MgHf3N4 (space group P63/mmc, No. 194), (10-11) facet
functional: r2SCAN meta-GGA
surface energy σ: 2.13 J/m^2

ZrMo6S8 (space group P-1, No. 2)
functional: r2SCAN meta-GGA
theoretical EP at the smallest direct gap: 0.08 eV

Be2B2O5 (space group Pbcn, No. 60)
functional: r2SCAN meta-GGA
bulk modulus B: 181 GPa

YRhGe (space group Pnma, No. 62)
functional: r2SCAN meta-GGA
volume per atom: 18.7 Å³ per atom

LiCdGa3As4 (space group P-43m)
functional: r2SCAN+rVV10
net magnetic moment μ: 0.00 Bohr magnetons per atom

InAlSb2 (space group I-42d)
functional: r2SCAN+rVV10
remark: without LO-TO splitting
ω_max(Γ): 318 1/cm

Sc12C5S7 (space group P-31m, No. 162)
functional: r2SCAN meta-GGA
net magnetic moment μ: 0.00 Bohr magnetons per atom

Zn16Zr15TiN32 (space group Pm, No. 6)
functional: r2SCAN, for one domain at 0 K
magnitude of the longitudinal piezoelectric coefficient d33 along c: 38.2 pC/N

Ti2VMoC4 (space group R-3m, No. 166)
functional: r2SCAN meta-GGA
elastic shear modulus: 214 GPa
Young's modulus: 518 GPa

B2AsP (space group I-42d, No. 122)
functional: r2SCAN meta-GGA
formation energy from the elements: -0.29 eV/atom

HgZn2BeSe4 (space group I-42m, No. 121), carriers: electrons
functional: a thermal average over PBEsol's bands (fitted to HSE06's)
HSE06 conductivity effective mass of electrons: 0.163 m₀

LiZn3 (space group P-3m1, No. 164)
functional: r2SCAN meta-GGA
volume per atom: 14.7 Å³ per atom

ZnMo3O7 (space group R3)
functional: r2SCANh, of the electrons alone, at long wavelengths
optical anisotropy Δn: 0.355
refractive index (RI): 2.673

tantalum pentoxide (space group C2/c, No. 15)
functional: HSE06 hybrid DFT
net magnetic moment μ: 0.00 Bohr magnetons per atom

BaAu2GeS4 (space group I222)
functional: HSE06 hybrid DFT
theoretical minimum direct band gap: 1.91 eV

LiAgHg2CdTe4 (space group P-42m, No. 111), (110) facet
functional: r2SCAN+rVV10
surface energy σ: 0.32 J/m^2

Ba2LaAs2Br (space group P-3m1, No. 164)
functional: HSE06 hybrid DFT
formation energy from the elements: -1.78 eV/atom

LuHfB4 (space group P6/mmm), (10-12) surface
functional: r2SCAN meta-GGA
E_vac − EF: 3.82 eV

Si2CTe (space group P-421m, No. 113)
functional: r2SCAN meta-GGA
elastic shear modulus: 32 GPa
Young's modulus: 74 GPa

Mg8GeSb (space group Pmmm, No. 47)
functional: vdW-DF-cx
volume per atom: 23.9 Å³ per atom

Li2AuAlSb2 (space group I-42d), (102) surface
functional: r2SCAN meta-GGA
surface energy σ: 0.41 J/m^2

Ga3S4 (space group Fd-3m, No. 227)
functional: r2SCAN meta-GGA
density: 4.19 g/cm³
energy above the lowest-energy combination of other phases: 189 meV/atom
cohesive energy: 3.52 eV/atom
density of states at the Fermi level: 0.24 per eV per atom

NaCdSb (space group Pbca, No. 61), (010) facet
functional: r2SCAN meta-GGA
surface energy σ: 0.43 J/m^2

FePt2Zn (space group P4/mmm, No. 123)
functional: r2SCAN meta-GGA
density: 15.12 g/cm³
cohesive energy: 4.86 eV/atom
density of states at the Fermi level: 0.392 per eV per atom

GeSiO4 (space group Cmmm), temperature: 300
functional: Boltzmann equation in PET-MAD, on a structure that the potential relaxed and DFT didn't
proportion of lattice thermal conductivity due to interband phonon tunnelling at 300 K (Boltzmann transport, machine-learned interatomic potential): 0.60 %
fraction of the scattering of heat-carrying phonons arising from four-phonon (4ph) processes at 300 K in a Boltzmann transport calculation with a machine learning interatomic potential (MLIP): 2.2 %
phonon mean free path at which the normalized cumulative κL reaches 0.5 (BTE with an MLFF, T = 300 K): 59.5 nm
phonon thermal conductivity along a at 300 K from the BTE with MLIP force constants: 36.60 W m⁻¹ K⁻¹
lattice thermal conductivity along the b axis at 300 K from the Boltzmann transport equation with a machine-learning potential: 47.98 W m⁻¹ K⁻¹
κph ∥ c (300 K, BTE, ML potential): 63.33 W m⁻¹ K⁻¹

BeIn2S4 (space group Fd-3m, No. 227)
functional: HSE06 hybrid DFT
formation energy from the elements: -0.72 eV/atom

ZnAl2SiN4 (space group I-4, No. 82)
functional: r2SCAN meta-GGA
theoretical band gap: 3.95 eV

RbCuTe2Se2 (space group P212121, No. 19)
functional: r2SCAN meta-GGA
volume per atom: 31.2 Å³ per atom

YAlGe (space group Cmcm, No. 63)
functional: r2SCAN meta-GGA
net magnetic moment μ: 0.00 Bohr magnetons per atom

Ti10O13N3 (space group Cm)
functional: r2SCAN meta-GGA
formation energy from the elements: -2.94 eV/atom

Mn4Co8Ga3Si (space group R-3m, No. 166)
functional: r2SCAN meta-GGA
remark: the magnetic order is undecided
net magnetic moment μ: 1.11 Bohr magnetons per atom

Sc2Tc3Ru (space group P63/mmc, No. 194)
functional: r2SCAN meta-GGA
Allen-Dynes logarithmic average frequency ωln calculated with the r2SCAN functional: 15.7 meV
intrinsic London penetration depth calculated with r²SCAN: 63 nm
clean-limit coherence length: 15 nm
Fermi-surface variation of the superconducting energy gap Δ calculated with r2SCAN: 38 %
λep⟨(ħω)²⟩ with the r²SCAN functional: 375 meV²